Relaxed structures from a DFT study of interstitial O near the interface of SiO2 on Si(111)

They can include metastable forms and reference structures, such as a clean host or a free molecule. Learned potentials proposed many of the starting structures, and made any amorphous part.

A periodic cell (H6O86Si182, charge -2), relaxed in r2SCAN:
274
Lattice="11.5491 0 0 0 13.3358 0 -0.2515 0.7446 30.4363" pbc="T T T"
Si 11.136 0.456 0.505
Si 9.529 3.665 0.533
O 0.998 13.01 0.467
Si 7.629 0.217 0.631
Si 1.956 3.436 0.742
Si 0.042 6.896 0.732
Si 9.611 10.247 0.665
Si 5.642 10.318 0.715
Si 3.896 0.364 0.795
Si 5.677 3.581 0.81
Si 3.793 6.889 0.755
Si 1.974 10.138 0.757
Si 7.62 6.869 0.854
Si 7.66 2.466 1.383
Si 11.421 2.568 1.44
Si 7.621 9.166 1.376
Si 1.909 5.704 1.486
Si 9.608 5.825 1.471
Si 11.528 9.13 1.486
Si 2.127 12.346 1.46
Si 5.753 12.511 1.51
Si 9.506 12.459 1.473
Si 5.69 5.784 1.585
Si 3.85 9.068 1.58
Si 3.826 2.48 1.75
Si 7.658 2.473 3.779
Si 11.475 2.49 3.816
Si 9.595 5.799 3.832
Si 11.493 9.134 3.84
Si 7.633 9.154 3.774
Si 1.868 12.479 3.812
Si 9.561 12.481 3.827
Si 1.883 5.765 3.851
Si 5.696 5.81 3.919
Si 3.802 9.135 3.909
Si 5.717 12.497 3.865
Si 3.803 2.476 4.04
Si 1.835 1.35 4.644
Si 9.565 1.367 4.606
Si 7.658 4.691 4.6
Si 11.499 4.688 4.644
Si 1.865 8.002 4.616
Si 9.555 8.033 4.596
Si 3.789 11.375 4.639
Si 7.644 11.36 4.611
Si 11.492 11.364 4.601
Si 5.762 1.365 4.668
Si 3.79 4.707 4.724
Si 5.739 8.04 4.652
Si 1.847 1.35 7.006
Si 5.745 1.358 7.015
Si 9.57 1.363 6.972
Si -0.047 4.696 6.994
Si 7.66 4.698 6.963
Si 1.872 8.018 6.971
Si 5.738 8.04 7.004
Si 9.567 8.031 6.97
Si -0.058 11.364 6.964
Si 3.795 11.371 7
Si 7.651 11.355 6.973
Si 3.797 4.704 7.053
Si 1.86 10.241 7.744
Si 7.662 0.234 7.769
Si 11.475 0.236 7.779
Si 3.797 0.258 7.78
Si 1.867 3.576 7.781
Si 5.746 3.588 7.761
Si 9.575 3.584 7.752
Si -0.051 6.923 7.759
Si 3.804 6.932 7.776
Si 7.653 6.915 7.775
Si 5.727 10.262 7.773
Si 9.576 10.251 7.763
Si 3.804 0.256 10.148
Si 1.879 3.581 10.13
Si 5.761 3.585 10.106
Si 9.584 3.588 10.102
Si -0.03 6.923 10.118
Si 3.811 6.919 10.122
Si 7.657 6.919 10.141
Si 1.861 10.231 10.101
Si 5.736 10.26 10.13
Si 9.586 10.254 10.129
Si -0.071 13.568 10.139
Si 7.659 13.567 10.12
Si -0.056 2.466 10.884
Si 3.83 2.502 10.882
Si 7.678 2.453 10.879
Si 1.894 5.802 10.905
Si 5.725 5.794 10.906
Si 9.599 5.813 10.883
Si -0.056 9.128 10.937
Si 3.799 9.143 10.873
Si 7.666 9.15 10.913
Si 1.867 12.447 10.875
Si 5.736 12.473 10.925
Si 9.557 12.463 10.953
Si 7.694 2.447 13.228
Si -0.047 2.471 13.229
Si 3.846 2.53 13.231
Si 9.615 5.817 13.23
Si 3.793 9.14 13.214
Si 1.855 12.43 13.223
Si 1.908 5.801 13.269
Si 5.719 5.784 13.267
Si -0.07 9.118 13.316
Si 7.671 9.155 13.276
Si 5.733 12.473 13.293
Si 9.531 12.473 13.33
Si 1.921 1.353 13.839
Si 7.696 4.68 13.925
Si 5.728 8.03 13.941
Si 5.748 1.39 14.007
Si -0.021 4.686 14.018
Si 1.897 8.021 14.041
Si 3.795 11.343 14.012
Si 9.607 1.373 14.107
Si 9.543 7.997 14.124
Si -0.092 11.356 14.06
Si 3.803 4.714 14.177
Si 7.619 11.341 14.18
Si 1.959 1.333 16.126
Si 7.72 4.65 16.241
Si 5.744 1.403 16.349
Si 5.72 8.033 16.259
Si 0.007 4.696 16.369
Si 1.911 8.027 16.397
Si 3.762 11.334 16.358
Si 11.395 11.352 16.419
Si 9.634 1.398 16.501
Si 9.503 7.935 16.522
Si 3.801 4.722 16.625
Si 7.572 11.322 16.606
Si 3.832 13.572 17.03
Si 1.842 3.44 17.149
Si 5.828 3.629 17.149
Si 1.788 10.267 17.081
Si 0.093 13.611 17.062
Si 9.638 3.669 17.233
Si 7.473 6.781 17.153
Si -0.011 6.915 17.162
Si 7.635 13.637 17.158
Si 3.877 7.041 17.3
Si 5.576 10.149 17.266
Si 9.511 10.152 17.309
H 3.794 13.601 18.512
O 1.547 2.989 18.737
O 6.933 6.462 18.714
O 1.66 10.309 18.721
O 0.549 13.781 18.659
O 7.439 0.54 18.79
O 6.167 3.859 18.767
O 9.734 3.903 18.884
O 4.149 7.437 18.916
O 5.251 9.854 18.89
O 9.559 9.937 18.97
Si 1.202 1.63 19.547
Si 0.167 6.826 19.491
Si 6.571 5.166 19.643
Si 4.536 8.732 19.845
H 1.195 5.844 19.911
O 10.244 6.288 20.032
O 0.596 8.29 20.116
Si 1.612 9.564 20.139
O 7.979 11.678 20.084
Si 9.522 4.831 20.203
Si 8.028 13.286 20.151
O 2.536 1.089 20.289
Si 8.905 10.387 20.374
O 9.538 13.798 20.366
O 7.929 4.905 20.485
O 3.137 9.189 20.525
O 0.133 1.922 20.725
O 5.302 5.372 20.651
O 5.519 8.514 21.141
O 7.981 9.264 21.08
O 1.115 10.657 21.217
Si 10.645 0.911 21.442
O 10.048 10.746 21.442
O 7.18 13.791 21.398
O 10.156 4.179 21.523
O 4.758 1.436 21.565
Si 3.158 1.479 21.716
O -0.137 12.92 21.95
Si 6.684 9.205 22.049
Si -0.113 11.306 22.017
O 2.676 2.967 22.157
Si 5.152 5.531 22.253
Si 6.036 0.918 22.393
O 1.332 6.808 22.621
O 6.285 10.686 22.585
O 10.018 1.797 22.656
O 6.582 6.146 22.665
O 3.891 6.453 22.724
Si 10.409 3.368 22.879
O 2.66 13.783 22.872
H 0.562 7.236 23
O 5.08 4.13 23.062
O 6.637 2.073 23.335
O 0.391 3.467 23.308
O 5.58 13.046 23.339
O 7.029 8.461 23.469
Si 1.961 3.402 23.552
Si 2.528 6.351 23.617
O 0.017 10.849 23.55
Si 6.032 11.609 23.886
Si 6.958 6.938 24.005
Si 5.965 3.298 24.125
O 9.616 4.039 24.103
O 2.448 4.818 24.096
Si 2.256 0.714 24.425
O 8.378 6.389 24.58
O 2.316 2.304 24.683
O 0.733 13.602 24.666
O 7.152 4.131 24.805
O 4.813 11.085 24.802
H 9.849 13.043 24.813
O 7.332 11.766 24.853
Si 8.584 4.828 25.033
O 2.381 7.17 25.017
Si 0.717 10.59 24.97
O 2.299 10.885 24.965
O 5.748 6.641 25.064
O 4.995 2.794 25.314
O 0.577 9.027 25.298
O 3.283 13.262 25.392
Si 3.541 11.677 25.606
Si 11.076 13.057 25.604
O 0.002 11.559 26.049
Si 1.469 7.948 26.105
Si 7.543 12.014 26.446
O 9.017 4.784 26.582
Si 5.675 6.229 26.642
O 7.545 13.586 26.809
Si 4.982 3.176 26.892
O 8.941 11.321 26.884
O 10.867 13.986 26.894
O 5.641 4.657 26.999
O 0.339 7.131 26.955
O 7.021 6.905 27.186
O 2.462 8.613 27.2
O 3.763 11.451 27.193
O 4.329 6.803 27.289
O 6.362 11.317 27.272
O 3.503 3.158 27.52
O 10.868 3.241 27.549
O 5.836 2.075 27.697
O 8.368 2.545 27.7
Si 9.367 3.796 27.818
O 10.617 9.368 27.771
Si 7.28 1.396 27.927
Si -0.217 1.745 27.974
Si 3.761 8.107 28.034
O 4.915 9.232 27.977
Si 5.029 10.841 28.013
O 1.385 1.718 28.076
O 9.462 7.051 28.1
Si 10.902 7.786 28.077
O 8.036 9.215 28.117
Si 9.284 10.257 28.055
Si 7.95 7.607 28.273
Si 2.607 2.558 28.726
O 10.545 1.405 29.348
O 9.251 4.454 29.295
O 7.344 0.786 29.415
O 9.42 11.059 29.443
O 0.022 7.62 29.525
O 3.396 7.734 29.544
O 5.075 11.32 29.539
O 3.482 1.524 29.622
O 1.992 3.809 29.575
O 7.264 7.275 29.675
H 1.75 10.891 29.699
H 5.254 4.353 29.763

A periodic cell (H6O86Si182), relaxed in r2SCAN:
274
Lattice="11.5491 0 0 0 13.3358 0 -0.2515 0.7446 30.4363" pbc="T T T"
Si 9.528 3.586 0.547
Si 7.576 0.203 0.627
Si 4.043 0.567 0.604
O 2.698 13.013 0.551
Si 11.306 0.266 0.716
Si 1.975 3.468 0.716
Si 11.514 6.827 0.741
Si 3.723 6.924 0.734
Si 1.692 10.125 0.749
Si 5.542 10.342 0.673
Si 9.532 10.256 0.68
Si 5.693 3.66 0.815
Si 7.593 6.86 0.836
Si 7.533 9.172 1.333
Si 7.628 2.453 1.388
Si 11.466 2.496 1.416
Si 1.866 5.712 1.501
Si 9.555 5.755 1.48
Si 11.36 9.028 1.53
Si 3.687 9.147 1.504
Si 1.542 12.328 1.484
Si 5.694 12.519 1.501
Si 9.448 12.465 1.481
Si 5.645 5.852 1.595
Si 3.848 2.564 1.748
Si 7.584 9.153 3.743
Si 7.627 2.467 3.78
Si 11.458 2.49 3.8
Si 9.558 5.789 3.839
Si 1.808 12.471 3.828
Si 9.507 12.477 3.834
Si 1.849 5.766 3.86
Si 5.662 5.819 3.922
Si 3.742 9.141 3.854
Si 11.431 9.115 3.868
Si 5.665 12.502 3.853
Si 3.778 2.479 4.034
Si 1.805 1.353 4.645
Si 9.538 1.368 4.604
Si 7.616 4.689 4.604
Si 11.464 4.685 4.648
Si 1.822 8.007 4.619
Si 9.489 8.024 4.609
Si 5.681 8.057 4.634
Si 3.737 11.372 4.627
Si 7.584 11.355 4.606
Si 11.43 11.355 4.619
Si 5.727 1.365 4.675
Si 3.755 4.709 4.733
Si 1.819 1.354 7.007
Si 5.713 1.357 7.019
Si 9.539 1.365 6.969
Si 7.621 4.698 6.966
Si 11.467 4.694 6.998
Si 1.835 8.021 6.972
Si 9.515 8.028 6.979
Si 5.691 8.051 6.992
Si 3.753 11.371 6.99
Si 7.607 11.355 6.97
Si 11.443 11.361 6.976
Si 3.764 4.707 7.058
Si 7.629 0.235 7.774
Si 11.441 0.24 7.787
Si 3.763 0.257 7.786
Si 1.831 3.58 7.794
Si 5.708 3.588 7.774
Si 9.535 3.586 7.759
Si 3.763 6.938 7.784
Si 7.599 6.918 7.782
Si 11.455 6.925 7.761
Si 1.819 10.246 7.751
Si 9.527 10.25 7.776
Si 5.681 10.268 7.782
Si 1.842 3.587 10.141
Si 5.723 3.591 10.118
Si 9.544 3.594 10.108
Si -0.071 6.929 10.122
Si 3.772 6.929 10.131
Si 7.611 6.927 10.148
Si 1.822 10.241 10.107
Si 5.694 10.267 10.139
Si 9.543 10.259 10.142
Si 7.625 13.573 10.127
Si 11.444 13.577 10.148
Si 3.77 0.26 10.155
Si 3.791 2.508 10.9
Si 7.639 2.459 10.896
Si 11.452 2.477 10.898
Si 1.853 5.812 10.92
Si 5.681 5.801 10.925
Si 9.554 5.821 10.89
Si 11.454 9.137 10.949
Si 3.756 9.153 10.888
Si 7.621 9.159 10.93
Si 1.83 12.456 10.891
Si 5.7 12.481 10.944
Si 9.52 12.472 10.971
Si -0.083 2.482 13.241
Si 3.814 2.538 13.248
Si 7.661 2.457 13.245
Si 9.58 5.826 13.236
Si 3.759 9.153 13.228
Si 1.83 12.442 13.237
Si 1.875 5.814 13.284
Si 5.684 5.793 13.284
Si -0.098 9.13 13.327
Si 7.635 9.167 13.292
Si 5.706 12.484 13.313
Si 9.502 12.483 13.347
Si 1.884 1.367 13.857
Si 7.662 4.692 13.943
Si 5.715 1.401 14.035
Si -0.057 4.7 14.034
Si 5.691 8.043 13.961
Si 3.765 11.356 14.038
Si 9.571 1.383 14.129
Si 1.865 8.033 14.064
Si 9.511 8.009 14.129
Si 11.43 11.369 14.078
Si 3.765 4.725 14.197
Si 7.589 11.354 14.209
Si 1.931 1.347 16.142
Si 7.7 4.661 16.255
Si 5.696 8.048 16.276
Si 5.718 1.417 16.379
Si -0.015 4.717 16.382
Si 1.888 8.041 16.42
Si 3.745 11.345 16.386
Si 11.384 11.366 16.436
Si 9.608 1.411 16.523
Si 9.486 7.947 16.519
Si 3.775 4.737 16.646
Si 7.558 11.337 16.638
Si 3.803 13.585 17.045
Si 1.773 10.278 17.115
Si 0.07 13.625 17.083
Si 1.816 3.456 17.165
Si 5.806 3.648 17.169
Si 9.621 3.683 17.249
Si 7.461 6.799 17.153
Si -0.035 6.933 17.18
Si 7.611 13.655 17.193
Si 3.858 7.056 17.324
Si 5.564 10.161 17.294
Si 9.507 10.156 17.311
H 3.757 13.614 18.524
O 0.54 0.458 18.667
O 1.521 3.002 18.744
O 6.943 6.488 18.713
O 1.654 10.316 18.749
O 7.43 0.565 18.819
O 6.156 3.89 18.775
O 9.74 3.916 18.889
O 4.142 7.45 18.927
O 5.249 9.859 18.909
O 9.6 9.903 18.954
Si 0.17 6.835 19.511
Si 1.202 1.638 19.563
Si 6.58 5.195 19.65
H 1.209 5.846 19.883
Si 4.544 8.733 19.874
O 10.254 6.293 20.05
O 8.034 11.669 19.997
O 0.608 8.292 20.134
Si 9.533 4.836 20.22
Si 1.621 9.57 20.173
Si 8.052 13.271 20.156
O 2.554 1.099 20.264
Si 8.932 10.375 20.35
O 9.546 13.821 20.375
O 7.939 4.915 20.478
O 3.148 9.197 20.547
O 0.146 1.919 20.746
O 5.322 5.434 20.651
O 7.994 9.256 21.032
O 5.542 8.501 21.152
O 1.125 10.656 21.253
O 10.058 10.741 21.427
O 7.207 13.68 21.434
Si 10.652 0.913 21.465
O 4.798 1.357 21.523
O 10.164 4.176 21.533
Si 3.202 1.453 21.692
Si 6.73 9.189 22.043
Si -0.117 11.301 22.037
O -0.143 12.914 21.962
O 2.773 2.951 22.145
Si 5.214 5.56 22.26
Si 6.054 0.857 22.395
O 1.391 6.766 22.595
O 6.324 10.667 22.576
O 10.046 1.807 22.682
O 6.662 6.149 22.658
O 3.953 6.468 22.756
O 2.679 13.76 22.837
Si 10.478 3.372 22.883
O 5.169 4.131 23.01
H 0.59 7.139 22.967
O 0.477 3.454 23.238
O 6.66 2.031 23.306
O 7.139 8.452 23.45
O 5.586 13.012 23.369
Si 2.039 3.383 23.532
Si 2.573 6.331 23.619
O -0.022 10.838 23.569
Si 6.052 11.57 23.888
Si 7.049 6.933 24.001
Si 6.044 3.295 24.073
O 9.761 4.071 24.137
O 2.522 4.794 24.091
Si 2.292 0.685 24.396
O 8.436 6.357 24.643
O 0.77 13.574 24.644
O 2.366 2.274 24.663
O 7.27 4.073 24.748
O 4.829 11.02 24.784
O 2.3 10.854 24.919
O 7.35 11.72 24.86
O 5.802 6.67 25.025
O 2.37 7.146 25.015
Si 0.714 10.575 24.971
H 9.877 13.129 24.957
Si 8.674 4.787 25.062
O 5.058 2.871 25.278
O 0.567 9.015 25.312
O 3.317 13.22 25.352
Si 3.55 11.63 25.563
Si 11.157 13.074 25.658
Si 1.466 7.932 26.102
O 0.036 11.551 26.068
Si 7.543 11.961 26.453
O 9.108 4.642 26.616
Si 5.741 6.309 26.608
Si 5.114 3.3 26.835
O 7.506 13.531 26.826
O 8.948 11.296 26.915
O 5.848 4.742 26.959
O 0.344 7.12 26.972
O 11.095 13.994 26.969
O 7.033 7.091 27.139
O 2.47 8.592 27.192
O 3.756 11.403 27.154
O 4.364 6.801 27.26
O 6.365 11.231 27.258
O 3.627 3.422 27.438
O 5.952 2.184 27.633
O 8.539 2.374 27.786
O 10.983 3.162 27.834
O 10.638 9.367 27.814
Si 7.303 1.367 27.923
Si 9.452 3.691 27.886
Si 3.754 8.071 28.031
Si 5.012 10.82 27.997
Si 0.045 1.677 28.102
O 1.652 1.797 28.071
O 9.456 7.049 28.086
Si 10.902 7.774 28.083
O 4.889 9.214 28.072
Si 9.324 10.277 28.112
Si 7.964 7.639 28.301
O 8.079 9.25 28.302
Si 2.804 2.767 28.655
O 9.212 4.414 29.323
O 7.26 0.762 29.421
O 11.072 1.071 29.505
O 3.882 1.893 29.509
O -0.009 7.581 29.549
O 3.355 7.647 29.527
O 9.489 11.12 29.478
O 5.045 11.381 29.503
O 2.081 3.929 29.553
O 7.257 7.205 29.672
H 1.45 10.905 29.692
H 5.273 4.435 29.772

A periodic cell (H6O86Si182), relaxed in r2SCAN:
274
Lattice="11.5491 0 0 0 13.3358 0 -0.2515 0.7446 30.4363" pbc="T T T"
O 1.878 11.451 0.348
Si 9.509 3.632 0.544
Si 1.859 9.824 0.464
Si 7.602 0.183 0.633
Si 11.384 0.403 0.694
Si 1.962 3.485 0.737
Si 11.537 6.838 0.731
Si 3.786 6.879 0.741
Si 5.583 10.338 0.677
Si 9.607 10.276 0.656
Si 3.83 0.51 0.779
Si 5.715 3.63 0.803
Si 7.614 6.891 0.837
Si 7.595 9.204 1.333
Si 7.647 2.439 1.384
Si 11.439 2.592 1.446
Si 1.847 12.754 1.357
Si 1.893 5.728 1.492
Si 9.568 5.789 1.482
Si 3.791 9.076 1.529
Si 11.452 9.06 1.487
Si 5.653 12.53 1.492
Si 9.551 12.488 1.466
Si 5.695 5.817 1.592
Si 3.853 2.592 1.758
Si 7.618 9.162 3.741
Si 1.851 12.479 3.742
Si 7.646 2.47 3.778
Si 11.47 2.504 3.818
Si 9.58 5.799 3.838
Si 11.48 9.13 3.833
Si 5.691 12.5 3.846
Si 9.549 12.482 3.82
Si 1.872 5.771 3.855
Si 5.688 5.818 3.92
Si 3.774 9.141 3.866
Si 3.796 2.494 4.041
Si 1.826 1.349 4.624
Si 9.555 1.369 4.605
Si 7.641 4.691 4.605
Si 1.85 8.009 4.616
Si 9.532 8.041 4.59
Si 5.716 8.058 4.632
Si 3.759 11.381 4.61
Si 7.621 11.365 4.594
Si 11.482 11.369 4.582
Si 5.744 1.366 4.668
Si 3.777 4.72 4.737
Si 11.486 4.699 4.655
Si 11.478 11.37 6.948
Si 1.836 1.354 6.992
Si 5.73 1.361 7.013
Si 9.556 1.368 6.969
Si 7.642 4.702 6.965
Si 11.486 4.704 7.001
Si 1.856 8.027 6.97
Si 9.545 8.039 6.964
Si 5.718 8.053 6.988
Si 3.769 11.376 6.977
Si 7.632 11.363 6.959
Si 3.782 4.715 7.06
Si 1.84 10.251 7.747
Si 7.645 0.24 7.771
Si 11.461 0.242 7.778
Si 3.779 0.261 7.779
Si 1.849 3.581 7.785
Si 5.727 3.592 7.771
Si 9.555 3.59 7.759
Si 3.785 6.945 7.783
Si 7.628 6.925 7.774
Si 11.477 6.933 7.763
Si 5.703 10.274 7.767
Si 9.557 10.261 7.758
Si 3.782 0.262 10.149
Si 1.855 3.587 10.134
Si 5.736 3.593 10.115
Si 9.558 3.597 10.108
Si -0.057 6.933 10.122
Si 3.787 6.932 10.129
Si 7.63 6.93 10.142
Si 1.836 10.243 10.104
Si 5.708 10.27 10.128
Si 9.561 10.264 10.129
Si 7.638 13.575 10.124
Si 11.458 13.578 10.14
Si -0.084 2.477 10.894
Si 3.803 2.51 10.895
Si 7.651 2.462 10.895
Si 1.867 5.812 10.916
Si 5.697 5.805 10.92
Si 9.568 5.824 10.891
Si -0.083 9.141 10.947
Si 3.771 9.157 10.885
Si 7.637 9.163 10.919
Si 1.842 12.458 10.888
Si 5.711 12.482 10.938
Si 9.533 12.474 10.965
Si -0.077 2.481 13.238
Si 3.821 2.537 13.244
Si 7.668 2.458 13.243
Si 9.588 5.828 13.238
Si 3.767 9.154 13.226
Si 1.835 12.442 13.235
Si 1.882 5.812 13.281
Si 5.693 5.794 13.281
Si -0.093 9.131 13.327
Si 7.644 9.167 13.284
Si 5.711 12.483 13.307
Si 9.509 12.483 13.342
Si 1.89 1.367 13.856
Si 7.669 4.693 13.944
Si 5.72 1.399 14.03
Si -0.05 4.699 14.033
Si 5.699 8.043 13.958
Si 3.77 11.357 14.036
Si 9.576 1.383 14.127
Si 1.87 8.033 14.06
Si 9.516 8.01 14.134
Si -0.115 11.369 14.076
Si 3.773 4.724 14.194
Si 7.594 11.353 14.202
Si 1.93 1.344 16.14
Si 7.699 4.658 16.258
Si 5.694 8.043 16.276
Si 5.717 1.411 16.373
Si -0.017 4.713 16.383
Si 1.884 8.037 16.417
Si 3.741 11.344 16.384
Si 11.378 11.362 16.435
Si 9.607 1.407 16.522
Si 9.48 7.944 16.53
Si 3.775 4.731 16.644
Si 7.553 11.332 16.631
Si 3.801 13.584 17.045
Si 1.768 10.275 17.111
Si 0.068 13.62 17.08
Si 1.814 3.451 17.166
Si 5.805 3.64 17.166
Si 7.452 6.791 17.165
Si -0.037 6.929 17.18
Si 7.609 13.648 17.188
Si 9.619 3.678 17.252
Si 3.853 7.05 17.32
Si 5.558 10.156 17.291
Si 9.498 10.158 17.319
H 3.757 13.618 18.525
O 1.518 2.996 18.745
O 6.921 6.472 18.72
O 1.647 10.315 18.745
O 0.537 13.788 18.664
O 7.421 0.548 18.813
O 6.155 3.872 18.773
O 9.735 3.909 18.893
O 4.132 7.442 18.925
O 5.239 9.853 18.905
O 9.574 9.927 18.966
Si 0.162 6.83 19.512
Si 1.191 1.634 19.563
Si 6.566 5.175 19.657
H 1.2 5.845 19.893
Si 4.532 8.728 19.869
O 10.244 6.288 20.047
O 7.988 11.667 20.046
O 0.594 8.292 20.128
Si 9.524 4.83 20.223
Si 1.608 9.568 20.169
Si 8.031 13.273 20.163
O 2.534 1.091 20.276
Si 8.908 10.379 20.37
O 9.539 13.793 20.365
O 7.93 4.906 20.482
O 3.135 9.192 20.541
O 0.124 1.916 20.738
O 5.303 5.386 20.661
O 7.985 9.245 21.05
O 5.528 8.491 21.146
O 1.11 10.654 21.247
O 10.042 10.744 21.44
O 7.196 13.743 21.429
Si 10.635 0.904 21.457
O 4.772 1.382 21.537
O 10.156 4.178 21.54
Si 3.174 1.46 21.704
Si 6.709 9.176 22.047
Si -0.127 11.301 22.04
O -0.149 12.915 21.967
O 2.729 2.958 22.144
Si 5.181 5.53 22.269
Si 6.03 0.873 22.4
O 1.367 6.801 22.597
O 6.306 10.654 22.58
O 10.009 1.796 22.665
O 6.628 6.123 22.659
O 3.926 6.455 22.745
Si 10.443 3.357 22.887
O 2.657 13.77 22.855
H 0.578 7.196 22.974
O 5.116 4.119 23.057
O 0.437 3.42 23.267
O 5.565 13 23.338
O 6.616 2.025 23.351
Si 2.004 3.385 23.537
O 7.092 8.433 23.456
Si 2.547 6.342 23.613
O -0.019 10.841 23.572
Si 6.037 11.57 23.882
Si 7.015 6.912 24
Si 5.996 3.286 24.121
O 9.709 4.042 24.138
O 2.465 4.808 24.084
Si 2.28 0.7 24.417
O 8.417 6.353 24.619
O 2.368 2.29 24.671
O 0.756 13.603 24.681
O 7.223 4.081 24.772
O 4.819 11.03 24.791
O 7.337 11.737 24.849
O 2.293 10.868 24.932
H 9.866 13.09 24.895
O 5.785 6.623 25.039
O 2.372 7.159 25.011
Si 0.71 10.582 24.978
Si 8.637 4.788 25.055
O 5.035 2.851 25.343
O 0.569 9.022 25.32
O 3.311 13.232 25.365
Si 3.544 11.642 25.576
Si 11.118 13.069 25.647
Si 1.466 7.932 26.104
O 0.023 11.557 26.07
Si 7.539 11.969 26.442
O 9.055 4.681 26.612
Si 5.727 6.27 26.624
O 7.515 13.539 26.823
Si 5.091 3.259 26.908
O 8.944 11.293 26.89
O 5.816 4.708 27.015
O 0.339 7.111 26.959
O 10.966 13.984 26.958
O 7.018 7.058 27.15
O 2.464 8.577 27.207
O 3.755 11.407 27.165
O 4.348 6.782 27.257
O 6.364 11.245 27.255
O 3.624 3.347 27.556
O 5.91 2.129 27.71
O 8.481 2.417 27.789
O 10.928 3.192 27.753
O 10.636 9.358 27.801
Si 7.3 1.351 27.941
Si 9.406 3.726 27.873
Si -0.043 1.702 28.041
O 1.561 1.796 27.961
Si 3.762 8.061 28.029
O 4.898 9.204 28.038
Si 5.016 10.813 27.994
O 9.45 7.047 28.072
Si 10.897 7.765 28.071
Si 9.323 10.273 28.086
Si 7.959 7.637 28.29
O 8.074 9.249 28.267
Si 2.7 2.679 28.689
O 9.209 4.439 29.32
O 7.313 0.724 29.429
O 9.499 11.121 29.448
O 11.016 1.174 29.487
O -0.014 7.56 29.535
O 3.403 7.635 29.534
H 1.632 10.04 29.512
O 5.057 11.348 29.508
O 3.576 1.661 29.606
O 1.996 3.86 29.575
O 7.269 7.227 29.676
H 5.281 4.398 29.76
